Formula	Space group	Functional	Formation energy [eV per atom]	experimental value
ZrTaRu2	P4/mmm	r2SCAN	-0.52	-
Li3PuSb2	P-3m1	r2SCAN	-0.87	-
InZrSe2	P-3m1	r2SCAN+rVV10	-1.13	-
C14H16F2O2	P-1	r2SCAN+rVV10	-0.29	-
Tl2CuCdCl6	I4/m	r2SCAN+U+rVV10	-1.09	-
CaCuGa	Pnma	r2SCAN	-0.38	-
C	P63/mmc	r2SCAN+rVV10	0.00	C (diamond, Fd-3m): formation enthalpy = 0.45 kcal/mol, or 0.0195 eV/atom (298.16 K, relative to graphite)
K2Au2UTe4	C2/m	r2SCAN+rVV10	-0.83	-
FeRuPt14	Amm2	r2SCAN	-0.04	-
CaAuZn2Sn	I4mm	r2SCAN	-0.45	-
EuCuScS3	Cmcm	r2SCAN	-1.85	-
BaCaBi	P4/nmm	r2SCAN+rVV10	-0.98	-